Simulation summary

When a surface Ni atom (bonded to 6 Al and 4 Ni, and to Ga of the adsorbate; 0.2 Å below the adsorbate-free surface's top heavy atom) beside intact adsorbed GaCl3 on bare NiAl(110) (coverage 1.08 per nm²) is calculated with RPBE ΔSCF on r²SCAN+rVV10 geometries (remark: its lab check passed, but had no case like this; at best metastable, as a reacted form is lower), the binding energy E$_b$ of the nickel 2p3/2 level with respect to the Fermi energy after calibration to one experimental line is 853.14 eV and the Ni 2p3/2 binding energy shift relative to the substrate peak is 0.27 eV. When a surface Ni atom (bonded to 4 Si, and to Cl of the adsorbate; 0.1 Å above the adsorbate-free surface's top heavy atom) beside reacted Si2Cl6 (split into Cl4Si2 (on Ni and Si) and 2 × Cl (on Si)) on clean NiSi(010) surface (indexed in Pnma with b as the shortest axis) (adsorbed at an areal density of 0.89/nm²) is calculated with r²SCAN ΔSCF on r²SCAN+rVV10 geometries (remark: its lab check passed, but had no case like this; the thin slab distorts; the surface is metastable, as it has a lower form; its calibration, in a metal, may not carry over; other products may be lower), the binding energy E$_b$ of the nickel 2p3/2 level with respect to the Fermi energy after calibration to one experimental line is 852.82 eV.